Computed values

At the DFT-HSE06 level, the Pt_Ir defect in Ir2Rh7 [No. 162] (on 1 of 6 sublattice sites) shows a density of electronic states g(E) within roughly 0.4 eV on either side of the Fermi level of 0.913 states/eV per atom.
At the DFT-r2SCAN level, a neutral Ag vacancy (site 1 of 3) in Ag5Al [Pmmn] (24-atom cell) shows a density of electronic states g(E) within roughly 0.4 eV on either side of the Fermi level of 0.291 states/eV per atom.
According to HISS, the (110) surface of MgNi2Al [Fm-3m] (4.1 Å film) has a theoretical band gap Eg of 0.0 eV.
At the PET-MAD-S 1.6 (machine-learned potential) level, the neutral V_Rh defect in LaRh4Ge2 [No. 136] (supercell size: 28 atoms, reference: pure elements) shows a formation energy of 1.6 eV.
According to TM, RbK2Ag3C6 [C2/m] (remark: doubtful) has a hole eff. mass (directional harmonic avg.) of 1.390 m_0.
At the r2SCAN+D3(BJ)-ATM level, the (001) surface of Ca2Pd6Ga [C2/m] (11.7 Å film) shows a density of electronic states g(E) within roughly 0.2 eV on either side of the Fermi level of 0.328 states/eV per atom.
According to DFT-PBEsol, the Ti_Mo defect (next to 8 Mo and 4 Ru) in Mo5Ru8Co [No. 8] (on 1 of 15 sublattice sites) has a density of electronic states g(E) within roughly 0.4 eV on either side of the Fermi level of 1.010 states/eV per atom.
At the r2SCAN+D3(BJ) level, a (001)-oriented surface of Li2Ta3N5 [No. 12] (film 9.6 angstroms in thickness) (remark: doubtful: the cell's symmetry or starting geometry may have kept it from a lower structure) shows an E_surf of 2.5 J m-2.